First-principles data

r²SCAN predicts that the Mn interstitial (Mn(i)) in zincblende boron phosphide (space group F-43m) (remark: this charge state isn't settled) has a Bader charge of the Mn atom in charge state +1 of 0.59 e and a Bader charge of the Mn atom in charge state 0 of 0.58 e.